Calculated properties

bare W(110), reaction [C8H17S]* + MoCl5 → Cl* + [C8H17S]MoCl4 at a full inhibitor layer of 1-octanethiol (bound by OctSH → C8H17S* + ½ H2; 6.1 per nm²), 1.48 nm² cell / r²SCAN+rVV10 / Bader charge of the reacting W atom at the transition state 0.21 e / Bader charge of the reacting S atom at the transition state -0.58 e / Bader charge of the reacting Mo atom at the transition state 1.15 e / Bader charge of the reacting Cl atom at the transition state -0.61 e